Computed values

compound	system	method	remark	minimum pseudocubic lattice parameter [Å]	second-longest pseudocubic lattice parameter [Å]	longest pseudocubic lattice constant [Å]
cation-anion co-doped m-ZrO$_{2}$ (P21/c), Ta on 6.25% of cation sites, N on 3.12% of anion sites	cell and ions relaxed to zero stress, single Zr$_{30}$Ta$_{2}$O$_{62}$N$_{2}$ SQS cell	r2SCAN+rVV10	not checked against measurements	5.123	5.213	5.299
tetragonal (P42/nmc) ZrO2	clamped to the polar phase's (001) plane at +1% biaxial strain, in its own lowest orientation	PBEsol	not checked against measurements	5.042	5.101	5.309